Simulation summary

formula  case  theory  remark  result
bare Ru(0001)  reaction AlMe2(OiPr) → AlMe(OiPr)* + Me* (AlMe2(OiPr) = isopropoxodimethylaluminium) at a full inhibitor layer of bis(dimethylamino)dimethylsilane (bound by SiMe2(NMe2)2 → SiC6H17N2* + ½ H2; 1.9 per nm²), less one molecule per cell,, 1.57 nm² cell  optB88-vdW//r2SCAN+rVV10  not checked against measurements; from a constrained structure, not a true saddle  apparent barrier (transition state vs. separated reactants) -1.90 eV; activation energy from the adsorbed state 0.15 eV
gaseous COF2  name: carbonyl fluoride  ωB97M-V//ωB97X-D3(BJ)  -  ionisation energy (vertical) 13.48 eV; IP_ad 12.81 eV
two-atom system of uncharged S and Cs in free space  zero of energy at infinitely separated atoms, lowest electronic state obtained  scalar-relativistic r2SCAN  not checked against measurements  energy relative to the separated atoms at R = 0.6 Å 928.2 eV; energy relative to the separated atoms at R = 0.7 Å 561.6 eV; energy relative to the separated atoms at R = 0.8 Å 360.3 eV; energy relative to the separated atoms at R = 0.9 Å 244.3 eV; energy relative to the separated atoms at R = 1 Å 168.5 eV; energy relative to the separated atoms at R = 1.1 Å 116.4 eV
the gas-phase abstraction HfI4 + CH3 → HfI3 + CH3I  -  ωB97M-V//ωB97X-D3(BJ)  -  Eckart κ(T) for the highest transition state at T = 100 °C 1; Eckart κ(T) for the highest transition state at T = 200 °C 1; Eckart κ(T) for the highest transition state at T = 300 °C 1; Eckart κ(T) for the highest transition state at T = 400 °C 1
hydroxylated monoclinic HfO$_{2}$(001) surface bearing 7.6 bridging OH/nm², after 7.6 OH/nm² were substituted by F  simulation cell with a 1.05 nm² cross-section parallel to the surface  r2SCAN+rVV10  -  valence band maximum of the slab relative to vacuum -7.96 eV; LUMO level of the slab relative to vacuum -3.12 eV
Gd-doped polar orthorhombic Hf$_{0.5}$Zr$_{0.5}$O$_{2}$ (Pca2₁) with Gd on 6.25% of cation sites and charge-compensating vacancies on 1.56% of O sites  0 GPa, one Hf$_{15}$Zr$_{15}$Gd$_{2}$O$_{63}$ quasirandom supercell, spatially uniform +P to −P switching, cross-plane oxygen motion through Pbcm  r2SCAN+rVV10  this method missed its lab check; real films switch at far lower fields  forward intrinsic coercive field (maximum-slope estimate from the switching path) 16.9 MV/cm; intrinsic coercive field from the maximum slope of the switching path, backward 15.8 MV/cm
hydroxylated ZrO$_{2}$($\bar{1}$11) in the monoclinic phase, with 4.5 bridging OH/nm²  reaction [C5H13O2Si]* + Ru(tmm)(CO)3 → [C5H13O2Si]Ru(tmm)(CO)2* + CO (Ru(tmm)(CO)3 = tricarbonyl(trimethylenemethane)ruthenium) at a full inhibitor layer of trimethoxy(propyl)silane (bound by Si(nPr)(OMe)3 + H* → SiC5H13O2* + CH4O; 2.3 per nm²), 1.33 nm² periodic slab, gas held at 10 Pa  transition-state theory on ωB97M-V//r2SCAN+rVV10  not checked against measurements; from a constrained structure, not a true saddle; the final products' energy is unknown; with estimated vibrations  log10 of the net rate per site in s⁻¹ at 150 °C, ignoring competing reactions -46.1; log10 of the net rate per site in s⁻¹ at 250 °C, ignoring competing reactions -37.3; log10 of the net rate per site in s⁻¹ at 350 °C, ignoring competing reactions -31.4
gas-phase dissociative electron attachment e⁻ + CF2=CFCH=CH2 → CH2CHCCF2⁻ + F  parent molecule: 1,1,2-trifluoro-1,3-butadiene  PBE0-D3(BJ)//ωB97X-D3(BJ)  not checked against measurements  0 K thermochemical threshold energy 3.13 eV
otherwise clean Si(001)-2×1  reaction Br* + H* → HBr(g) (recombinative desorption) at neighbouring atoms of two dimers in one row (Si-Br and Si-H), 2.36 nm² cell  rev-vdW-DF2//r2SCAN+rVV10  not checked against measurements; the reference surface relaxed to a lower form  reaction energy to the separated products 2.41 eV
clean Si(001)-2×1 with a single P atom at the nearest non-bonded equivalent surface site  reaction SiH3CH3(g) → SiH2CH3* + H* (dissociative adsorption) at the two atoms of one dimer (bare Si and bare Si), cell cross-section 2.36 nm² parallel to the surface  RPBE//r2SCAN+rVV10  r2SCAN+rVV10 missed its lab check on barriers  activation barrier relative to the adsorbed state 0.23 eV; apparent activation energy (TS relative to the separated reactants) 0.29 eV; reverse activation barrier E$_{a}$(rev) 2.04 eV; maximum uphill energy along the reaction pathway, from any state to any later one 0.29 eV
Ga-doped wurtzite Al$_{0.67}$Sc$_{0.33}$N with Ga on 50% of cation sites  no applied stress, one SQS realization with cell contents Ga$_{24}$Sc$_{16}$Al$_{8}$N$_{48}$, uniformly poled (one domain)  DFT-LDA  not checked against measurements  piezoelectric coefficient e$_{33}$ 2.00 C m⁻²; piezoelectric coefficient e$_{31}$ -0.64 C m⁻²; piezoelectric coefficient e$_{15}$ -0.28 C m⁻²; piezoelectric modulus e$_{31}$,f of a laterally clamped film -1.82 C m⁻²
magnesium-doped tetragonal ZrO$_{2}$ (space group P42/nmc) with Mg on 3.12% of its cation sites and compensating vacancies on 1.56% of its O sites  in-plane lattice fixed to the polar phase's (001) plane at -3% biaxial strain, most stable orientation of this phase, one Zr$_{31}$MgO$_{63}$ special quasirandom structure  r2SCAN+rVV10  not checked against measurements  computed E$_{g}$ (counting any defect levels) 4.42 eV
[TeO(HO$_{2}$)$_{2}$(OH)$_{3}$]⁻ anion in water  octahedral, singlet, ligand bound by 2 O, protonated at O ×2; ligand, in any protonation state: peroxide  B3LYP-D4/C-PCM with no outer waters  -  shortest Te–O_lig distance 2.074 Å; longest bond length from Te to the ligand's O 2.081 Å; bond distance between tellurium and the oxo oxygen 1.865 Å; shortest Te–OH bond length 1.982 Å; longest Te–OH bond length 1.988 Å
Al substituting for Cu at the coincidence interface of Al-terminated θ-CuAl2(001) with Ti(0001)  antisite coverage of one per 1.08 nm², surface unit cells matched 3:15, relative rotation 15°, 0.1% and -3.6% strain on Ti  RPBE  not checked against measurements; an idealized interface, with no sites tried inside the Ti; the partner has distorted; the interface was relaxed in a higher electronic state; the antisite atom relaxes over 1 Å off that site  segregation energy at the most stable site, relative to a substitutional site in bulk CuAl$_{2}$ (negative = favorable segregation) -0.64 eV
amorphous In-Ga-Zn oxide (In:Ga:Zn = 3:1:1)  O atom (bonded to 1 In, 1 Ga and 1 Zn; 2.97 Å from the defect) at an O vacancy holding one H (charge +1; as H on metal; the missing O was bonded to 2 In and 2 Zn; nearest metals Zn at 1.8 Å, In at 2.2 Å, Zn at 2.6 Å, In at 3.1 Å and Ga at 3.1 Å)  HSE06 on r2SCAN geometries  such values missed their lab check; a learned potential made the glass  C_Q(¹⁷O) 4.55 MHz
the gas-phase dissociative ionization e⁻ + WCpH → WH + Cp⁺ + 2 e⁻  -  r2SCAN-D4//ωB97X-D3(BJ)  not checked against measurements  0 K thermochemical threshold energy 12.06 eV